Computed values

We ran a mean-field microkinetic model on rev-vdW-DF2 (worse than guessing on published processes) on thermal ALD of MoSi2 on Mo/Si-terminated tetragonal MoSi2(110) from Mo(N(CH3)2)4, then Si2H6 (doses: 10 Pa for 2 s then 100 Pa for 10 s, with 5 s purges) (remark: this model missed its lab check; growth from the precursor alone may be false; the model has no sink for the precursor's carbon, so any that stays limits growth; saturation is unsure, as dense layers rebuild the surface; no growth of MoSi2, with solid C favoured; that may be false, as this functional puts deposition too far uphill) and found that its net number of Mo atoms deposited per unit area per cycle at 200 °C is 0.087 atoms/nm² and its net number of Si atoms deposited per unit area per cycle at 200 °C is 0.17 atoms/nm².